{"formula": "Bi2PtO6", "sg": "P4_2/mnm, No. 136", "xc": "r²SCAN+rVV10", "E_form [eV atom⁻¹]": -0.94}
{"formula": "NaV(SO4)F2", "sg": "P2_1/c, No. 14", "case": "element: Na", "xc": "r²SCAN+U", "average binding energy per Na atom [eV]": 4.79, "mean deinsertion voltage from the starting composition to the Na-free host [V]": 4.79, "relative volume increase over the lattice with all sodium extracted [%]": 7.8, "E_hull of the fully Na-depleted phase (that phase excluded from the hull) [meV per atom]": 64}
{"formula": "BiRhRuO6", "sg": "Pmn2_1, No. 31", "xc": "r²SCAN+rVV10", "density [g/cc]": 7.94, "formation energy ΔE_cp relative to the most competing phases [meV per atom]": 48, "E_coh [eV atom⁻¹]": 4.70, "N(E_F) [per eV per atom]": 0.13}
{"formula": "Cr2WO5", "sg": "C2/c", "xc": "r²SCAN+U", "bulk modulus K [GPa]": 203}
{"formula": "Co2Pd5PbSeS", "sg": "I4mm", "case": "(118) surface", "xc": "r2SCAN meta-GGA", "surface energy γ [J/m2]": 0.86}
{"formula": "RhZn3Sb3", "sg": "Pm", "xc": "r²SCAN+rVV10", "atomic volume [A^3/atom]": 20.9}
{"formula": "Sc3ZrN", "sg": "R3m, No. 160", "xc": "r2SCAN meta-GGA", "density [g/cc]": 4.19, "formation energy ΔE_cp relative to the most competing phases [meV per atom]": 24, "E_coh [eV atom⁻¹]": 5.37, "N(E_F) [per eV per atom]": 0.61}
{"formula": "Ge2TeS6", "sg": "P2_1, No. 4", "xc": "r²SCAN+rVV10", "atomic volume [A^3/atom]": 25.4}